First-principles data

| crystal | symmetry | case | functional | remark | result |
|---|---|---|---|---|---|
| TiSi2 | Cmcm | Mo migration by the vacancy mechanism, on Ti's site, paired with a vacancy of Ti, axes a < c < b | PBEsol on r²SCAN geometries | the same calculation in r2SCAN missed its lab check | activation energy of diffusion at a fixed vacancy concentration 5.03 eV |
| aluminum (110) (clean starting surface, added bromine coverage 4.4 nm⁻²) | - | recoil ejection of AlBr from the surface, one run with AlBr recoiling as a unit at an initial 3.15 eV along the outward normal, bound to the surface by 7 Al–Al bonds, its Al starting 2.31 Å below the uppermost atom, 0.90 nm² supercell at 0 K | r²SCAN molecular dynamics | - | AlBr kinetic energy perpendicular to the surface at 280.33 fs 0.16 eV; AlBr kinetic energy perpendicular to the surface at 381.62 fs 0.12 eV |
| the second intermediate in the aqueous cleavage of the Si-O bond of SiF3-OSiH3 (a cluster model of SiO2) by OH⁻ | - | 6 further explicit waters, etchant at 1 mol/L, associative path; at this point: adduct | B3LYP-D4/C-PCM | - | Si-O bond distance (bond to the leaving group) 1.763 Å |
| amorphous-phase ZrSiO4 | - | one Ar atom, at one cell's bottleneck, in a ring of 5 Zr, 4 Si and 9 O atoms, centred 1.83 Å from the nearest atom of the undisturbed glass, closest contact Ar to O 2.57 Å | r²SCAN on r²SCAN+rVV10 geometries | not checked against measurements; a learned potential made the glass; bonds of the glass change | bottleneck energy of the easiest permeation path through the glass, relative to the permeant in vacuum 1.97 eV; migration barrier from the lowest-energy site to the highest saddle point on the most favorable path through the glass 1.35 eV |
| gaseous MoH2Cl4 | - | name: tetrachlorodihydridomolybdenum | G0W0@ωB97X-D3(BJ)//ωB97X-D3(BJ) | not checked against measurements | ionisation energy of occupied level 13, counted from the highest, degenerate levels grouped 25.7 eV |
| V_N + H near the Al2O3/Al0.25Ga0.75N(0001) interface | - | at a depth of 1.5 Å in Al0.25Ga0.75N, measured from interface 1 between its Ga face (0001) and Al2O3 | HSE | one site in one model; the defect moves or rebonds away from this site; includes a wider rearrangement of the stack; not checked against measurements | binding energy relative to an isolated H atom with the Fermi level at the conduction band minimum of Al0.25Ga0.75N (positive = bound) 2.20 eV |
| tungsten | #229 | Re randomly substituted for W, c = 25.0/100 per lattice site, no phonons, direction-averaged | r²SCAN + Kubo-Greenwood on PBEsol geometries | spin-orbit coupling, which is left out, would probably raise it | residual resistivity ρ_0 13.6 μΩ cm; residual resistivity per unit defect concentration 0.54 μΩ cm per % of sites |
| precursor complex for gas-phase protolysis, Al(N(CH3)2)3 + CH3SH → Al(N(CH3)2)2(CH3S) + HN(CH3)2 | - | singlet state | ωB97X-D3(BJ) | - | Al-N bond length (bond that breaks during the reaction) 1.80 Å; Mayer bond order of the Al–N bond broken in the reaction 1.06; H-S bond length (bond that breaks during the reaction) 1.34 Å; Mayer bond order of the H–S bond broken in the reaction 0.94; Al–S distance (bond formed in the reaction) 2.55 Å; Al-S MBO (bond formed on reaction) 0.45 |